compound & space group & system & method & remark & result \\
\hline
LaTiAs & P4/nmm & - & r2SCAN & - & ab-plane electron-phonon resistivity at 300 K 34.73 μΩ-cm; phonon resistivity ρph parallel to c at T = 300 K 80.40 μΩ-cm; electron-phonon coupling constant λ 0.272; 300 K electron mean free path 5.476 nm \\
tetragonal CoIn2 & I4/mcm & - & LDA & doubtful: it includes the strain energy of another functional's geometry & heat of formation -0.06 eV per atom \\
tetragonal WMoSn & I4/mmm & (001) biaxial strain, ε = +0.5% & r2SCAN & - & frequency of the lowest Γ-point optical mode (negative values denote imaginary frequencies) 65.34 cm-1 \\
rhombohedral Sc2CuZn3 & R-3m & - & PET-OMat-S (machine-learned potential) & - & C44 42.13 GPa; Hill-averaged Poisson ratio 0.284; polycrystalline longitudinal sound velocity 4.906 km s⁻¹; polycrystalline shear wave velocity 2.693 km s⁻¹; θD^el 350.5 K \\
hexagonal calcium zinc oxysulfide (CaZnOS) & P6_3mc & +1.5% [11-20] uniaxial strain, lateral dimensions fixed & PBEsol & - & ε(0) 11.4 \\
trigonal CaAl2SiGeO8 & P3 & - & SCAN+rVV10 & - & calculated E_gap 4.84 eV \\
hexagonal Nb2RuN & P-6m2 & - & PET-OMat-S (machine-learned potential) & - & volume per atom 13.8 Å³/atom \\
trigonal SrMgZn2Al2 & P-3m1 & - & PBEsol & - & electrical resistivity at 300 K 20.1 μΩ-cm \\
Cs2KNaOI2 & Immm & - & LDA & doubtful: it includes the strain energy of another functional's geometry & heat of formation -1.58 eV per atom \\
trigonal TiWCrC3 & P3m1 & - & WC & - & calculated E_gap 0.00 eV \\
cubic barium aluminum tantalate (Ba2AlTaO6) & Fm-3m & - & SevenNet-0 (machine-learned potential) & - & heat of formation -3.03 eV per atom \\
tetragonal Ba2Zn2AsSbF2 & P4mm & -1.5% [100] uniaxial strain, lateral dimensions fixed & LDA & - & calculated E_gap 0.00 eV \\
orthorhombic Nb3Al5 & Fmm2 & - & PBEsol & - & K0 129 GPa \\
orthorhombic AgInSTe & I2_12_12_1 & - & N12 & - & volume per atom 28.4 Å³/atom \\
monoclinic MgV2S6 & C2/m & +3% equibiaxial strain in (001), other strain components zero & PBEsol & doubtful & average ε∞ 10.49; mean long-wavelength refractive index 3.239 \\
rhombohedral Li2TlPBr6 & R-3 & - & PBEsol & - & volume per atom 28.8 Å³/atom \\
rhombohedral Y3C & R-3c & - & PBEsol & - & DOS within ~0.2 eV of EF 1.378 states/eV per atom \\
rhombohedral In4GaP2Sb3 & R3m & +2% equibiaxial strain in (0001), other strain components zero & r2SCAN & - & frequency of the lowest Γ-point optical mode (negative values denote imaginary frequencies) 29.66 cm-1 \\
tetragonal Na2CdSnS4 & I-4 & [110]–[001] shear strain: +3.38% & PBEsol & without LO-TO splitting & highest-frequency Γ mode without LO–TO splitting 344 cm-1 \\
trigonal Hf2TaSe4Te2 & P3m1 & [1-100] axis strained uniaxially by +1% & rVV10 & - & DOS within ~0.2 eV of EF 0.402 states/eV per atom; strain-induced change in total energy 0.619 meV atom⁻¹; uniaxial stress σ (positive in tension) 0.791 GPa \\
TiSnTe4 & P3m1 & +0.75% biaxial strain in the (0001) plane & HSE06 & - & DOS within ~0.2 eV of EF 0.226 states/eV per atom \\
orthorhombic LiRhF4 & Cmmm & [010] axis strained uniaxially by +2.4% & Hartree-Fock+SOC & - & volume per atom 11.8 Å³/atom \\
hexagonal Hf4AuSiC2 & P-6m2 & - & PET-MAD-S 1.6 (machine-learned potential) & - & heat of formation -0.84 eV per atom \\
hexagonal ScGaAl & P-6m2 & - & MS1 & - & heat of formation -0.55 eV per atom \\